Calculated properties

| Crystal | Symmetry | System | Functional | Remark | Result |
|---|---|---|---|---|---|
| SrMoO₃ | C2/m | - | r²SCAN+U | - | volume per atom 12.8 Å^3/atom |
| ZnAl₂S₄ | I4̄ | - | DFT-HSE06 | - | calculated direct band gap 4.34 eV |
| Sc2Mo | P4/nmm | - | DFT-r2SCAN | the magnetic order is undecided | net magnetic moment μ 0.21 μB per atom |
| LiIr3 | Imm2 | - | RPBE | - | Ead of O using RPBE -0.48 eV; Ead of N using RPBE -1.04 eV |
| Cd₃TeO₆ | P2₁/c | - | DFT-r2SCAN | - | G-modulus 52 GPa; Young's modulus (Y) 139 GPa |
| (111̄)-oriented Sr₈RhZr₇O₂₄ surface | P1̄ | - | DFT-r2SCAN | - | specific surface energy 1.35 J m-2 |
| Hf₄SnC₃ | P6₃/mmc | - | r²SCAN+rVV10 | - | theoretical density 12.19 g/cm3; E_compound − E_competing phases 0 meV per atom; E_coh 7.69 eV atom⁻¹; D(EF) 0.27 per eV per atom |
| BiZn₂VO₆ | P1̄ | - | DFT-r2SCAN | - | G-modulus 34 GPa; Young's modulus (Y) 89 GPa |
| ZnSe₂ | P4̄2₁m | - | DFT-HSE06 | - | volume per atom 28.6 Å^3/atom |
| Li2SrPbO4 | I-42m | - | DFT-HSE06 | - | calculated Eg 3.09 eV |
| GdNi3ZnB | P6/mmm | - | DFT-r2SCAN | - | volume per atom 12.8 Å^3/atom |
| (100)-oriented orthorhombic perovskite CaTiO₃ surface | - | - | band alignment (HSE06, as a correction to r²SCAN+rVV10) | about 0.3 eV less on a face of like energy | HSE06 hole injection barrier from silicon at the most stable surface 2.08 eV |
| (105)-oriented Hf₂Au surface | I4/mmm | - | DFT-r2SCAN | - | specific surface energy 1.88 J m-2 |
| SmNiP | P6₃/mmc | - | DFT-r2SCAN | - | formation energy from the elements -1.30 eV atom⁻¹ |
| CaGa₄O₇ | C2/c | - | DD-RSH-CAM with spin-orbit coupling | - | calculated DD-RSH-CAM minimum direct gap minus fundamental gap 0.00 eV |
| HfNb₂C₂ | Immm | dilute Se dopant | DFT-r2SCAN | - | ΔH_sol(Se on C site) 1.26 eV; solution energy of Se on the C site at saturation 3.73 eV; misfit volume of substitutional selenium on the carbon sublattice 13.8 Å3 |